[RPBE] CoPtB2 (space group Amm2) (remark: doubtful: it includes the strain energy of another functional's geometry): formation enthalpy = -0.1 eV per atom
[DFT (PBE)] Sc2O2Te (space group I4/mmm): formation enthalpy = -2.8 eV per atom
[DFT-LDA] Cr3NiBi4 (space group P-3m1) (remark: doubtful: it includes the strain energy of another functional's geometry): formation enthalpy = 0.5 eV per atom
[MACE-MPA-0 (machine-learned potential)] InGaSe3 (space group I4/mcm) (remark: doubtful: it relaxed to a cell whose proportions differ from the given one's by over 8%): formation enthalpy = -0.1 eV per atom
[SCAN] SiGa (space group P6_3mc) (remark: doubtful: it includes the strain energy of another functional's geometry): formation enthalpy = 0.4 eV per atom
[MACE-MPA-0 (machine-learned potential)] InSbTe4 (space group Cmmm): formation enthalpy = 0.1 eV per atom
[MACE-MPA-0 (machine-learned potential)] In3Al3N2As4 (space group P3m1): formation enthalpy = -0.2 eV per atom
[DFT (PBE)] Au2Br3 (space group R-3c): formation enthalpy = 0.0 eV per atom
[DFT (PBE)] Pb3Ti2ZrO9 (space group P4/mmm) (remark: doubtful: it includes the strain energy of another functional's geometry): formation enthalpy = -2.3 eV per atom
[r2SCAN meta-GGA] ScPb2NbO6 (space group Pmm2): formation enthalpy = -2.6 eV per atom
[DFT (PBE)] Rb4CrPtF12 (space group R-3m): formation enthalpy = -2.5 eV per atom
[rev-vdW-DF2] GeSiC2 (space group Amm2): formation enthalpy = 0.5 eV per atom